Calculated properties

Compound & Symmetry & System & Method & Remark & Classical barrier for electron capture at charge state +1 (configuration-coordinate diagram) [eV] & Marcus-theory energy barrier to electron capture, initial charge +1 [eV] \\
\hline
monoclinic HfO2 & P21/c & interstitial Cu, net spin 0 μB at charge +1 and 1 μB at charge 0 & r2SCAN meta-GGA & one charge is never the lowest (negative U); from an extrapolated curve; such barriers missed their lab check, and real ones can be far lower & 0.08 & 0.09 \\